First-principles data

At the r2SCAN meta-GGA level, rhombohedral Ti3CoBe8 (space group R3m, #160) shows a Ti-3d N(EF) per eV per Ti atom of 0.12 and a Co-3d N(EF) per eV per Co atom of 0.072.

At the r2SCAN+rVV10 level, monoclinic Y2In3SnTe6 (space group C2/m, #12) shows an Y-4d N(EF) per eV per Y atom of 0.27, an In-5s N(EF) per eV per In atom of 0.33, an In-5p N(EF) per eV per In atom of 0.039, a Sn-5s N(EF) per eV per Sn atom of 0.18, a Sn-5p N(EF) per eV per Sn atom of 0.17 and a Te-5s N(EF) per eV per Te atom of 0.015.

According to r2SCAN+rVV10, tetragonal SrBi2Cu2O4Se2 (space group I4/mmm, #139) has a Sr-4d N(EF) per eV per Sr atom of 0.053, a Bi-6s N(EF) per eV per Bi atom of 0.11, a Bi-6p N(EF) per eV per Bi atom of 0.053, a Cu-3d N(EF) per eV per Cu atom of 0.57, an O-2p N(EF) per eV per O atom of 0.58 and a Se-4p N(EF) per eV per Se atom of 1.02.

According to r2SCAN meta-GGA, CuPdIrS4 (space group Imma) has a Cu-3d N(EF) per eV per Cu atom of 0.083, a Pd-4d N(EF) per eV per Pd atom of 0.12, an Ir-5d N(EF) per eV per Ir atom of 0.20 and a S-3p N(EF) per eV per S atom of 0.10.

At the r2SCAN+rVV10 level, monoclinic Pd2HfTe3 (space group P2_1/m, #11) shows a Pd-4d N(EF) per eV per Pd atom of 0.58, a Hf-5d N(EF) per eV per Hf atom of 0.48, a Te-5s N(EF) per eV per Te atom of 0.012 and a Te-5p N(EF) per eV per Te atom of 0.65.

At the r2SCAN meta-GGA level, tetragonal MoNiIr2 (space group I4/mmm, #139) shows a Mo-4d N(EF) per eV per Mo atom of 0.50, a Ni-3d N(EF) per eV per Ni atom of 1.15 and an Ir-5d N(EF) per eV per Ir atom of 0.76.

According to r2SCAN meta-GGA, cubic MnFeRuGe (space group F-43m, #216) has a Mn-3d N(EF) per eV per Mn atom of 0.39, a Fe-3d N(EF) per eV per Fe atom of 0.95, a Ru-4d N(EF) per eV per Ru atom of 0.66, a Ge-4s N(EF) per eV per Ge atom of 0.021 and a Ge-4p N(EF) per eV per Ge atom of 0.17.

At the r2SCAN+rVV10 level, orthorhombic RuTa3S8 (space group Imm2, #44) shows a Ru-4d N(EF) per eV per Ru atom of 0.63, a Ta-5d N(EF) per eV per Ta atom of 0.57 and a S-3p N(EF) per eV per S atom of 0.11.